First-principles data

Q: What does r2SCAN+rVV10 give for the etch step (*Si)3SiCl + H(g) → (*Si)2SiHCl + *Si• (H• breaking the Si-Si back bond) on (111) surface of silicon with one Cl atop every top-layer Si atom (surface area of 1.15 nm² per cell) (remark: this method missed its lab check on barriers; semilocal DFT tends to lower or remove radicals' barriers; the saddle may be that of another motion)?
A: The activation barrier relative to the adsorbed state is 0.22 eV, the ETS − E_separated reactants is 0.17 eV, the Eb,rev is 0.75 eV and the largest cumulative energy rise between any state and a later one on the reaction pathway is 0.22 eV.

Task: estimate the RPBE//r2SCAN+rVV10 result for the reaction GeCl4(g) → GeCl3* + Cl* (dissociative adsorption) at the two atoms of one dimer (bare Ge and bare Ge) on 2×1-reconstructed Ge(001), otherwise Cl-terminated (A = 2.56 nm² per surface cell) (remark: r2SCAN+rVV10 missed its lab check on barriers).
Answer: activation barrier relative to the adsorbed state 0.62 eV, ETS − E(separated reactants) 0.90 eV, energy barrier of the reverse step 1.20 eV and max(Ej − Ei) over all states i and later states j of the reaction path 0.90 eV

Task: estimate the rev-vdW-DF2//r2SCAN+rVV10 result for the reaction N-H* + SiH2(NMe2)2 → N-SiH2(NMe2)* + HNMe2 (first ligand exchange) on (0001)-oriented beta-Si₃N₄ with surface concentrations of 6.0 NH₂/nm2 and 6.0 NH/nm2 (in-plane supercell area of 1.50 nm²) (remark: r2SCAN+rVV10 missed its lab check on barriers; a higher saddle may lie on the way).
Answer: energy barrier relative to the adsorbed reactants 1.08 eV, barrier height measured from the separated reactants 0.61 eV, Ea,rev (from adsorbed products) 1.14 eV and overall ΔE‡ including the desorption step (greatest rise from any state to any that follows it) 1.08 eV

Task: estimate the RPBE//r2SCAN+rVV10 result for the ligand transfer F* + WCl6 → Cl* + WFCl5, which hands Cl to a top Si atom (originally bonded to 3 O and 1 F) on low-cristobalite SiO₂(101) with 4.9 F per nm² (surface area of 1.63 nm² per cell) (remark: r2SCAN+rVV10 missed its lab check on barriers).
Answer: activation barrier relative to the adsorbed state 2.32 eV, ETS − E_separated reactants 2.63 eV, Ea,rev (from the adsorbed products) 2.05 eV and Ea,overall (largest rise from any state to a later one, incl. desorption) 2.63 eV

Task: estimate the r2SCAN+rVV10 result for the etch step *NiBr + *Br → NiBr2(g) (the Ni is an adatom, and takes Br from the terrace) on Ni(111) with its terrace covered by 4.8 Br per nm² (surface area of 0.83 nm² per cell) (remark: not checked against measurements; another form of the site takes a further ligand with no barrier).
Answer: activation energy 0.10 eV and Ea,rev (from the adsorbed products) 0.52 eV

Task: estimate the rev-vdW-DF2//r2SCAN+rVV10 result for the ligand transfer F* + SiCl4 → Cl* + SiFCl3, which hands Cl to the added Ga atom (originally bonded to 6 F) on GaF₃(011̄2) surface with one added formula unit of GaF₃ (surface area of 2.01 nm² per cell) (remark: r2SCAN+rVV10 missed its lab check on barriers; the barrier may be largely the molecule's release from another site).
Answer: activation barrier relative to the adsorbed state 0.68 eV, ETS − E_separated reactants 0.16 eV and Ea,rev (from the adsorbed products) 0.29 eV

Q: What does rev-vdW-DF2//r2SCAN+rVV10 give for the reaction Sb(CH3)3(g) → Sb(CH3)2* + CH3* (dissociative adsorption) at the two atoms of one dimer (bare As and bare As) on clean GaAs(001)-c(4×4)β (the dimer is the middle one of its block, 1.28 nm² cell) (remark: r2SCAN+rVV10 missed its lab check on barriers; one fragment hasn't reached its own site)?
A: The activation barrier relative to the adsorbed state is 2.14 eV, the ETS − E(separated reactants) is 1.71 eV and the max(Ej − Ei) over all states i and later states j of the reaction path is 2.14 eV.

Task: estimate the HSE06-D3(BJ)//r2SCAN+rVV10 result for the etch step *AlF + *N + HF(g) + H2O(g) → *AlF-F + *N-H + H2O(g), where F is shared with Al (HF splitting its H-F bond over AlF and N, with H2O as the proton's relay) on AlN(101̄0) with each surface Al terminated by one F and each surface N by one H (simulation cell of 0.93 nm²) (remark: not checked against measurements).
Answer: activation barrier relative to the adsorbed reactants 2.45 eV, energy of the transition state with respect to the infinitely separated reactants 1.32 eV and reverse barrier height measured from the adsorbed product state 0.32 eV